Calculated properties

Crystal	Space group	System	Functional	Remark	Result
AuK3Cs2O2Te	P-4m2, no. 115	-	HSE06	-	calculated smallest direct gap 2.494 eV
indium gallium aluminum antimonide (InGaAlSb3)	Cm, no. 8	-3% uniaxial deformation along [001]	SevenNet-0 (machine-learned potential)	-	volume 32 Å³ per atom
barium cadmium sulfide (Ba2CdS3)	P-3m1, no. 164	-	PBEsol	-	bulk modulus 55 GPa
Pt-Ni-Ag-Co compound Pt2NiAgCo8	P2/m, no. 10	-	r2SCAN	-	density of states within about 0.4 eV of the Fermi level 0.724 states/eV per atom; spin polarisation near the Fermi level -64.08 %; largest spin moment on one atom 2.120 μB
TiSn3O8	Immm	-1% biaxial strain in the (001) plane	HSE06	-	calculated band gap 4.0 eV
ZrW2MoC4	C2/m	-	MACE-MPA-0 (machine-learned potential)	-	bulk modulus 283 GPa
strontium gallium arsenide (SrGa2As2)	P63/mmc, no. 194	-	PET-OMat-S (machine-learned potential)	-	bulk modulus 49 GPa
niobium tin sulfide (NbSnS4)	Pmmn, no. 59	-	HSE06+D3(BJ)	doubtful: it includes the strain energy of another functional's geometry	formation energy -0.6 eV per atom
BaCuSn3	I4mm	-	SevenNet-l3i5 (machine-learned potential)	without LO-TO splitting	highest zone-center phonon 132 cm⁻¹
HfHg3Se2Br6	P21/c, no. 14	shear strain of +3.38% between the [100] and [010] directions	HSE06	-	mean distance to the nearest neighbour 2.572 Å; shortest distance from Se to its first shell of neighbours 2.526 Å; longest distance from Se to its first shell of neighbours 2.554 Å
palladium tin antimonide (Pd4SnSb)	P4mm, no. 99	-	SevenNet-l3i5 (machine-learned potential)	doubtful: the cell is unstable against strain in DFT	elastic constant C11 137.3 GPa; elastic constant C12 105.2 GPa; elastic constant C13 104.4 GPa; elastic constant C33 210.9 GPa; elastic constant C44 -58.12 GPa
BaWSe3	Pm-3m	-	PET-OMat-S (machine-learned potential)	without LO-TO splitting	highest zone-center phonon 199 cm⁻¹